Calculated properties

r2SCAN+rVV10 run on Sr2RhCoSi2 [P-4m2], neutral Co vacancy, calculated in a cell of 24 atoms finished: density of states within about 0.4 eV of the Fermi level = 0.588 states/eV per atom
r2SCAN+SOC run on Ti2Rh [I4/mmm], Lu atom occupying a Rh lattice site, on 1 of 9 sublattice sites finished: density of states within about 0.4 eV of the Fermi level = 0.829 states/eV per atom
DFT-r2SCAN run on (100) layered antiperovskite Na4OI2 surface, 4.6 Å slab finished: surface energy = 0.29 J/m2
DFT (LDA) run on Ga2PSb [C2/m], (010) surface, 5.5 Å film (remark: doubtful) finished: density of states within about 0.2 eV of the Fermi level = 0.523 states/eV per atom